Simulation summary

MS1 gives trigonal Ba8CaSe3Te6 (P31m, no. 157) (remark: doubtful: it includes the strain energy of another functional's geometry) a formation energy of -2.0 eV per atom.
rMS-RPBEl predicts that VCr8 (I4/mmm) (remark: doubtful: it includes the strain energy of another functional's geometry) has a formation energy of 0.1 eV per atom.
PET-MAD-S 1.6 (machine-learned potential) predicts that orthorhombic Y2Zn3 (Cmcm, no. 63) has a formation energy of -0.4 eV per atom.
GGA-PBEsol predicts that monoclinic Ag2HgSnS3Te (Cm, no. 8) has a formation energy of -0.2 eV per atom.